{"formula": "N_O defect near the interface between amorphous SiO2 and the amorphous InGaZnO4 beneath it", "case": "distance to interface 1 = 0.3 Å, in a-SiO2, nearest neighbors 1 × In, 1 × Si, 1 × Zn", "xc": "HSE", "remark": "one site in one model; includes a wider rearrangement of the stack; not converged with the cell's size; an unsure charge correction; its depth differs with its charge; this method missed its lab check", "thermodynamic transition level ε(+5/+1) relative to the valence band maximum of amorphous InGaZnO4 [eV]": 1.81, "(+5/+1) charge transition level below the CBM of amorphous InGaZnO4 [eV]": 0.82, "thermodynamic transition level ε(+5/+1) relative to the valence band maximum of amorphous SiO2 [eV]": 2.21, "(+5/+1) charge transition level below the CBM of amorphous SiO2 [eV]": 5.27}
{"formula": "an Al vacancy near the interface of amorphous Al2O3 on amorphous InGaZnO4", "case": "1.8 Å into the amorphous Al2O3 from interface 1", "xc": "TASK", "remark": "one site in one model; one charge is only metastable; the glass itself may hold the carrier; includes a wider rearrangement of the stack; the same calculation in HSE06 missed its lab check", "thermodynamic transition level ε(-1/-3) relative to the valence band maximum of amorphous InGaZnO4 [eV]": 0.16, "thermodynamic transition level ε(-2/-3) relative to the valence band maximum of amorphous InGaZnO4 [eV]": -0.02}